Carbon-site calcium in 4H-SiC in P6₃mc (4H, C(h) site, q = +2, Ca off-site after relaxation, no phonon-carrier scattering, n_def = 1e20 cm⁻³) was studied in r2SCAN + T-matrix and Boltzmann transport (remark: this method missed its lab check on dopants that give free carriers; the defect's scattering is probably a little low; rough, as its electronic state depends on the k-points), where its average phonon-defect scattering rate at 2 THz due to force-constant changes only equals 0.85 ns⁻¹, its average phonon-defect scattering rate at 3 THz due to force-constant changes only equals 6.8 ns⁻¹, its average phonon-defect scattering rate at 4 THz due to force-constant changes only equals 65 ns⁻¹, its average phonon-defect scattering rate at 6 THz due to force-constant changes only equals 200 ns⁻¹, its average phonon-defect scattering rate at 8 THz due to force-constant changes only equals 180 ns⁻¹ and its average phonon-defect scattering rate at 12 THz due to force-constant changes only equals 160 ns⁻¹.
Within r2SCAN + T-matrix and Boltzmann transport, the cobalt interstitial in zinc-blende GaAs in F4̄3m (charge state +1, 2 unpaired electrons, free-carrier scattering neglected, defect concentration 1 × 10²⁰ cm⁻³) (remark: this method missed its lab check on dopants that give free carriers; the defect's scattering is probably a little low; leaves out scattering by the defect's spin or reorientation) is found to have an average phonon-defect scattering rate at 0.5 THz due to force-constant changes only of 0.0057 ns⁻¹, an average phonon-defect scattering rate at 1 THz due to force-constant changes only of 0.11 ns⁻¹, an average phonon-defect scattering rate at 1.5 THz due to force-constant changes only of 0.99 ns⁻¹, an average phonon-defect scattering rate at 2 THz due to force-constant changes only of 12 ns⁻¹, an average phonon-defect scattering rate at 3 THz due to force-constant changes only of 19 ns⁻¹ and an average phonon-defect scattering rate at 4 THz due to force-constant changes only of 7.5 ns⁻¹.
The carbon interstitial in zinc-blende Ge₀.₅Si₀.₅ (ordered structure, charge state +1, 1 unpaired electron, free-carrier scattering neglected, defect concentration 1 × 10²⁰ cm⁻³) was studied in r2SCAN + T-matrix and Boltzmann transport (remark: this method missed its lab check on dopants that give free carriers; leaves out scattering by the defect's spin or reorientation; the real, disordered material conducts heat much less well), where its average phonon-defect scattering rate at 0.5 THz due to force-constant changes only equals 0.032 ns⁻¹, its average phonon-defect scattering rate at 1 THz due to force-constant changes only equals 0.64 ns⁻¹, its average phonon-defect scattering rate at 1.5 THz due to force-constant changes only equals 6.1 ns⁻¹, its average phonon-defect scattering rate at 2 THz due to force-constant changes only equals 80 ns⁻¹, its average phonon-defect scattering rate at 3 THz due to force-constant changes only equals 66 ns⁻¹ and its average phonon-defect scattering rate at 4 THz due to force-constant changes only equals 56 ns⁻¹.
Aluminum-site scandium in sapphire (Al₂O₃) (defect charge -1, spin moment 1 μ_B, 1×10²⁰ defects per cm³, phonon-electron scattering not included) was studied in HSE06 (partly with r2SCAN force constants) + T-matrix and Boltzmann transport (remark: the same calculation in r2SCAN missed its lab check on dopants that give free carriers; the defect's scattering is probably a little low; leaves out scattering by the defect's spin or reorientation), where its average phonon-defect scattering rate at 2 THz due to force-constant changes only equals 0.95 ns⁻¹, its average phonon-defect scattering rate at 3 THz due to force-constant changes only equals 5.4 ns⁻¹, its average phonon-defect scattering rate at 4 THz due to force-constant changes only equals 21 ns⁻¹, its average phonon-defect scattering rate at 6 THz due to force-constant changes only equals 140 ns⁻¹, its average phonon-defect scattering rate at 8 THz due to force-constant changes only equals 120 ns⁻¹ and its average phonon-defect scattering rate at 12 THz due to force-constant changes only equals 130 ns⁻¹.
B on O's site in wurtzite ZnO in P63mc (charge +3, B relaxed off the site, like an interstitial beside a vacancy, no free-carrier scattering, 1e20 defects/cm³) was studied in PBEsol (partly with r2SCAN force constants) + T-matrix and Boltzmann transport (remark: the same calculation in r2SCAN missed its lab check on dopants that give free carriers; the defect's scattering is probably a little low; from a small supercell, whose images affect the defect strongly; the force constants are rough), where its average phonon-defect scattering rate at 1.5 THz due to force-constant changes only equals 83 ns⁻¹, its average phonon-defect scattering rate at 2 THz due to force-constant changes only equals 130 ns⁻¹, its average phonon-defect scattering rate at 3 THz due to force-constant changes only equals 160 ns⁻¹ and its average phonon-defect scattering rate at 4 THz due to force-constant changes only equals 160 ns⁻¹.
Re on Mg's site in MgO in Fm-3m (charge +2, 3 unpaired electrons, no free-carrier scattering, 1e20 defects/cm³) was studied in r2SCAN + T-matrix and Boltzmann transport (remark: this method missed its lab check on dopants that give free carriers; the defect's scattering is probably a little low; leaves out scattering by the defect's spin or reorientation), where its average phonon-defect scattering rate at 2 THz due to force-constant changes only equals 0.046 ns⁻¹, its average phonon-defect scattering rate at 3 THz due to force-constant changes only equals 0.25 ns⁻¹, its average phonon-defect scattering rate at 4 THz due to force-constant changes only equals 0.84 ns⁻¹, its average phonon-defect scattering rate at 6 THz due to force-constant changes only equals 6.0 ns⁻¹, its average phonon-defect scattering rate at 8 THz due to force-constant changes only equals 43 ns⁻¹ and its average phonon-defect scattering rate at 12 THz due to force-constant changes only equals 170 ns⁻¹.
Within PBEsol (partly with r2SCAN force constants) + T-matrix and Boltzmann transport, a substitutional cobalt impurity in cubic diamond (C) (charge state -2, 3 unpaired electrons, free-carrier scattering neglected, defect concentration 1 × 10²⁰ cm⁻³) (remark: the same calculation in r2SCAN missed its lab check on dopants that give free carriers; leaves out scattering by the defect's spin or reorientation; from a small supercell, whose images affect the defect strongly) is found to have an average phonon-defect scattering rate at 4 THz due to force-constant changes only of 0.22 ns⁻¹, an average phonon-defect scattering rate at 6 THz due to force-constant changes only of 1.2 ns⁻¹, an average phonon-defect scattering rate at 8 THz due to force-constant changes only of 4.2 ns⁻¹, an average phonon-defect scattering rate at 12 THz due to force-constant changes only of 53 ns⁻¹, an average phonon-defect scattering rate at 16 THz due to force-constant changes only of 190 ns⁻¹ and an average phonon-defect scattering rate at 24 THz due to force-constant changes only of 97 ns⁻¹.
Hafnium-site chromium in monoclinic HfO₂ (charge state -1, 3 unpaired electrons, free-carrier scattering neglected, defect concentration 1 × 10²⁰ cm⁻³) was studied in HSE06 (partly with r2SCAN force constants) + T-matrix and Boltzmann transport (remark: the same calculation in r2SCAN missed its lab check on dopants that give free carriers; the defect's scattering is probably a little low; leaves out scattering by the defect's spin or reorientation; the host's anharmonic force constants fit less well than usual), where its average phonon-defect scattering rate at 1.5 THz due to force-constant changes only equals 1.1 ns⁻¹, its average phonon-defect scattering rate at 2 THz due to force-constant changes only equals 4.8 ns⁻¹, its average phonon-defect scattering rate at 3 THz due to force-constant changes only equals 42 ns⁻¹, its average phonon-defect scattering rate at 4 THz due to force-constant changes only equals 47 ns⁻¹, its average phonon-defect scattering rate at 6 THz due to force-constant changes only equals 47 ns⁻¹ and its average phonon-defect scattering rate at 8 THz due to force-constant changes only equals 64 ns⁻¹.
Within r2SCAN + T-matrix and Boltzmann transport, aluminum-site lanthanum in B3 AlSb (uncharged, La shifted off its lattice site, akin to an interstitial next to a vacancy, 1E20 defects per cm³) (remark: this method missed its lab check; rough, as an atom is too loosely held to be harmonic) is found to have an average phonon-defect scattering rate at 0.5 THz due to force-constant changes only of 0.26 ns⁻¹, an average phonon-defect scattering rate at 1 THz due to force-constant changes only of 10 ns⁻¹, an average phonon-defect scattering rate at 1.5 THz due to force-constant changes only of 140 ns⁻¹, an average phonon-defect scattering rate at 2 THz due to force-constant changes only of 87 ns⁻¹ and an average phonon-defect scattering rate at 3 THz due to force-constant changes only of 71 ns⁻¹.
Tellurium-site arsenic in zinc telluride (ZnTe) in F4̄3m (N_defect = 1e20 cm^-3, charge state -1, free-carrier scattering omitted) was studied in r2SCAN + T-matrix and Boltzmann transport (remark: this method missed its lab check on dopants that give free carriers; the defect's scattering is probably a little low), where its average phonon-defect scattering rate at 0.5 THz due to force-constant changes only equals 0.0080 ns⁻¹, its average phonon-defect scattering rate at 1 THz due to force-constant changes only equals 0.27 ns⁻¹, its average phonon-defect scattering rate at 1.5 THz due to force-constant changes only equals 5.6 ns⁻¹ and its average phonon-defect scattering rate at 2 THz due to force-constant changes only equals 9.4 ns⁻¹.
Gallium-site strontium in beta-Ga₂O₃ (octahedral Ga position, defect charge -1, N_defect = 1 x 10^20 cm^-3, carrier scattering of phonons omitted) was studied in HSE06 (partly with r2SCAN force constants) + T-matrix and Boltzmann transport (remark: the same calculation in r2SCAN missed its lab check on dopants that give free carriers; the defect's scattering is probably a little low), where its average phonon-defect scattering rate at 1.5 THz due to force-constant changes only equals 3.8 ns⁻¹, its average phonon-defect scattering rate at 2 THz due to force-constant changes only equals 31 ns⁻¹, its average phonon-defect scattering rate at 3 THz due to force-constant changes only equals 70 ns⁻¹, its average phonon-defect scattering rate at 4 THz due to force-constant changes only equals 92 ns⁻¹ and its average phonon-defect scattering rate at 6 THz due to force-constant changes only equals 70 ns⁻¹.
Within PBEsol (partly with r2SCAN force constants) + T-matrix and Boltzmann transport, gallium-site cobalt in wurtzite GaN in P6₃mc (N_defect = 1e20 cm^-3, charge state +2, free-carrier scattering omitted) (remark: the same calculation in r2SCAN missed its lab check on dopants that give free carriers; the defect's scattering is probably a little low; the change in the bonds probably reaches beyond the atoms calculated; from a small supercell, whose images affect the defect strongly) is found to have an average phonon-defect scattering rate at 1 THz due to force-constant changes only of 0.0089 ns⁻¹, an average phonon-defect scattering rate at 1.5 THz due to force-constant changes only of 0.060 ns⁻¹, an average phonon-defect scattering rate at 2 THz due to force-constant changes only of 0.26 ns⁻¹, an average phonon-defect scattering rate at 3 THz due to force-constant changes only of 2.3 ns⁻¹, an average phonon-defect scattering rate at 4 THz due to force-constant changes only of 15 ns⁻¹ and an average phonon-defect scattering rate at 6 THz due to force-constant changes only of 48 ns⁻¹.